First-principles data

reaction Ni(CH3CH(CH2)CH3)(tmeda)Cl* + H* → Ni(tmeda)Cl* + CH3CH(CH3)CH3* on Al/Ni-terminated NiAl(110), tmeda: tetramethylethylenediamine
functional: rev-vdW-DF2
remark: further bonds break past the saddle
length of the breaking Ni-C bond in the transition state: 2.03 Å
C···H distance in the TS geometry (bond making): 1.73 Å
magnitude of the imaginary vibrational wavenumber at the saddle point, slab kept rigid: 571 1/cm
Bader charge on the adsorbate in the transition state (net): -0.35 e
ΔZPE‡ (forward): -0.04 eV